Simulation summary

According to PBEsol (partly with r2SCAN force constants) + T-matrix and Boltzmann transport, Al replacing Si (AlSi) in 4H-SiC (P6₃mc, no. 186) (4H polytype, Si(h) site, q = -1, no phonon-carrier scattering, defect concentration 1×10²⁰ cm⁻³) (remark: the same calculation in r2SCAN missed its lab check on dopants that give free carriers; the defect's scattering is probably a little low) has a phonon thermal conductivity normal to the c-axis at 300 K of 403 W/(m K) and a lattice thermal conductivity along the c axis at 300 K of 336 W/(m K).